Compound	Symmetry	Case	Method	Remark	E_vac − EF [eV]
(100) SrMgPdGe2 surface	I-4m2, #119	t_film = 8.6 Å	r²SCAN+rVV10	-	3.60
(100) BaScSn surface	P4/nmm, #129	t_film = 9.9 Å	HSE06	-	2.94
W2ReMoS6Se2	-	sheet	PBEsol	doubtful	4.39
(100) Rh3Pt surface	I4/mmm, #139	t_film = 3.8 Å	PBEsol	-	5.49
(11-20) Ir3Ni surface	P-6m2, #187	t_film = 5.4 Å	r²SCAN	-	4.92
Co8Cu	I4/mmm	(001) surface, 7.0 Å film	r²SCAN	-	4.45
Ti3Ir2NiIn2Al	-	(010) thin film, approximately 13 Å thick, indexed in the ordered unit cell, with Ga on the outermost In sites	LDA	-	4.14
(11-20) SrZnGa surface	P6_3/mmc, #194	t_film = 4.5 Å	r²SCAN	doubtful	3.06
(101) Ti2Rh4Ni2B surface	I4/mmm, #139	t_film = 17.7 Å	vdW-DF2	-	5.49
(001) Ti2Nb2C3 surface	C2/m, #12	t_film = 15.8 Å	r²SCAN	-	3.38
SrAgAl2Si	Imm2	(100) surface, 4.2 Å film	HISS+SOC	-	3.49
SrPd4Si4	-	(100) thin film, approximately 8 Å thick, indexed in the ordered unit cell, with Cu on the outermost Pd sites	HSE12s+SOC	-	4.22
(10-10) Ni2AgIn2 surface	P-3m1, #164	t_film = 11.2 Å	r²SCAN	-	4.31
(0001) AsTe2 surface	P-3m1, #164	t_film = 10.9 Å	PBEsol	-	5.12
Sr6SiSn2	P-62m	(10-10) surface, 7.5 Å film	PBEsol	-	2.67
(010) NiCu2Sn4 surface	C2/m, #12	t_film = 6.2 Å	PBEsol	-	4.45
PtZnIn	-	(110) thin film, roughly 11 angstroms thick	MS0	-	4.37
(110) Y3Zn2Al3 surface	Cmcm, #63	t_film = 8.1 Å	vdW-DF-cx	-	2.68
(010) TaW2Mo4 surface	Cm, #8	t_film = 4.7 Å	HSE06	-	3.67
CaRuAsF	P4/nmm	(101) surface, 10.8 Å film	PBEsol	-	4.16
(0001) Pd2Sn3 surface	P6_3/mmc, #194	t_film = 19.5 Å	LDA	-	4.17
CoNi2Te2	Ibam	(110) surface, 10.3 Å film	LDA	-	4.49
(110) NiAg8 surface	I4/mmm, #139	t_film = 18.0 Å	r²SCAN	-	4.26
Sc2AuAl3	P63/mmc	(10-10) surface, 9.3 Å film	r²SCAN	-	3.55
TiSn2S6	-	vanadium incorporated on the Sn sublattice in a sheet, doped with 12.5% vanadium	LDA	-	6.38
MoRu2	-	(0001) film, about 13 Å thick	HSE12s	-	4.50
(110) TiRu2Ni3Al4 surface	P4mm, #99	t_film = 6.3 Å	r²SCAN	-	4.65
Rh2In2Sn	-	(10-10) thin film, approximately 8 Å thick, indexed in the ordered unit cell, with Al on the outermost In sites	optB88-vdW	-	4.58
ZrTaC2	C2/m	(010) surface, 6.4 Å film	PBEsol	-	3.80
KRuO4 (potassium perruthenate)	I4_1/a, #88	(100)-oriented surface, t_film = 8.5 Å	r²SCAN	-	5.18
(010) Pd3Te2 surface	Ibam, #72	t_film = 16.4 Å	PBEsol	-	4.56
YPt5Al2	I4/mmm	(100) surface, 10.2 Å film	optB88-vdW	-	4.71